First-principles data

At the r2SCAN+rVV10 shifted to the HSE06 gap level, ErHBrCl (P3̄m1, No. 164) (remark: 4f levels left out) shows an E_onset (direct absorption, α = 1/μm) of 5.14 eV, a theoretical absorption onset relative to the band gap of 0.12 eV, an E_onset (direct absorption, α = 10/μm) of 5.23 eV, an optical absorption coefficient for vertical transitions at a wavelength of 589 nm of 0.00 per μm and a theoretical maximum power conversion efficiency of a 0.5 μm thick solar cell from direct absorption of 0.0 %.
At the r2SCAN+U shifted to the HSE06 gap level, SnV₂(P₂O₇)₂ (P1, No. 1) shows an E_onset (direct absorption, α = 1/μm) of 3.29 eV, a theoretical absorption onset relative to the band gap of 0.13 eV, an E_onset (direct absorption, α = 10/μm) of 5.48 eV, an optical absorption coefficient for vertical transitions at a wavelength of 589 nm of 0.00 per μm and a theoretical maximum power conversion efficiency of a 0.5 μm thick solar cell from direct absorption of 1.8 %.
At the r2SCAN+U shifted to the HSE06 gap level, Li₂MgVO₄ (P2/m, No. 10) shows an E_onset (direct absorption, α = 1/μm) of 3.41 eV, a theoretical absorption onset relative to the band gap of 0.37 eV, an E_onset (direct absorption, α = 10/μm) of 4.78 eV, an optical absorption coefficient for vertical transitions at a wavelength of 589 nm of 0.00 per μm and a theoretical maximum power conversion efficiency of a 0.5 μm thick solar cell from direct absorption of 1.2 %.
According to r2SCAN shifted to the HSE06 gap, RaSeO3 (P21/m) has an E_onset (direct absorption, α = 1/μm) of 5.44 eV, a theoretical absorption onset relative to the band gap of 0.04 eV, an E_onset (direct absorption, α = 10/μm) of 5.89 eV, an optical absorption coefficient for vertical transitions at a wavelength of 589 nm of 0.00 per μm and a theoretical maximum power conversion efficiency of a 0.5 μm thick solar cell from direct absorption of 0.0 %.
According to r2SCAN+U shifted to the HSE06 gap, FrFeCr₂O₈ (P3̄, No. 147) has an E_onset (direct absorption, α = 1/μm) of 3.47 eV, a theoretical absorption onset relative to the band gap of 0.22 eV, an E_onset (direct absorption, α = 10/μm) of 3.68 eV, an optical absorption coefficient for vertical transitions at a wavelength of 589 nm of 0.00 per μm and a theoretical maximum power conversion efficiency of a 0.5 μm thick solar cell from direct absorption of 1.6 %.
According to r2SCAN+rVV10 shifted to the HSE06 gap, Rb2ThBr4F2 (C2/m) has an E_onset (direct absorption, α = 1/μm) of 5.57 eV, a theoretical absorption onset relative to the band gap of 0.47 eV, an E_onset (direct absorption, α = 10/μm) of 5.88 eV, an optical absorption coefficient for vertical transitions at a wavelength of 589 nm of 0.00 per μm and a theoretical maximum power conversion efficiency of a 0.5 μm thick solar cell from direct absorption of 0.0 %.
At the r2SCAN+rVV10 shifted to the HSE06 gap level, RbTlCl2 (P4/mmm) shows an E_onset (direct absorption, α = 1/μm) of 3.73 eV, a theoretical absorption onset relative to the band gap of 0.74 eV, an E_onset (direct absorption, α = 10/μm) of 4.54 eV, an optical absorption coefficient for vertical transitions at a wavelength of 589 nm of 0.00 per μm and a theoretical maximum power conversion efficiency of a 0.5 μm thick solar cell from direct absorption of 0.4 %.
According to r2SCAN+rVV10 shifted to the HSE06 gap, SrPbBr4 (C2/m) has an E_onset (direct absorption, α = 1/μm) of 4.09 eV, a theoretical absorption onset relative to the band gap of 0.17 eV, an E_onset (direct absorption, α = 10/μm) of 4.80 eV, an optical absorption coefficient for vertical transitions at a wavelength of 589 nm of 0.00 per μm and a theoretical maximum power conversion efficiency of a 0.5 μm thick solar cell from direct absorption of 0.0 %.
At the r2SCAN shifted to the HSE06 gap level, trimagnesium diborate (Pnnm, No. 58) shows an E_onset (direct absorption, α = 1/μm) of 7.85 eV, a theoretical absorption onset relative to the band gap of 0.58 eV, an E_onset (direct absorption, α = 10/μm) of 8.72 eV, an optical absorption coefficient for vertical transitions at a wavelength of 589 nm of 0.00 per μm and a theoretical maximum power conversion efficiency of a 0.5 μm thick solar cell from direct absorption of 0.0 %.
According to r2SCAN+rVV10 shifted to the HSE06 gap, CaI₂·6H₂O (P321, No. 150) has an E_onset (direct absorption, α = 1/μm) of 4.52 eV, a theoretical absorption onset relative to the band gap of 0.18 eV, an E_onset (direct absorption, α = 10/μm) of 6.07 eV, an optical absorption coefficient for vertical transitions at a wavelength of 589 nm of 0.00 per μm and a theoretical maximum power conversion efficiency of a 0.5 μm thick solar cell from direct absorption of 0.0 %.
According to r2SCAN+U+rVV10 shifted to the HSE06 gap, CsK2MnCl5 (I4/mcm) has an E_onset (direct absorption, α = 1/μm) of 5.73 eV, a theoretical absorption onset relative to the band gap of 0.08 eV, an E_onset (direct absorption, α = 10/μm) of 6.77 eV, an optical absorption coefficient for vertical transitions at a wavelength of 589 nm of 0.00 per μm and a theoretical maximum power conversion efficiency of a 0.5 μm thick solar cell from direct absorption of 0.0 %.
At the r2SCAN+U shifted to the HSE06 gap level, Ba₂Mn(BO₃)₂ (R3̄m, No. 166) shows an E_onset (direct absorption, α = 1/μm) of 5.82 eV, a theoretical absorption onset relative to the band gap of 0.77 eV, an E_onset (direct absorption, α = 10/μm) of 6.77 eV, an optical absorption coefficient for vertical transitions at a wavelength of 589 nm of 0.00 per μm and a theoretical maximum power conversion efficiency of a 0.5 μm thick solar cell from direct absorption of 0.0 %.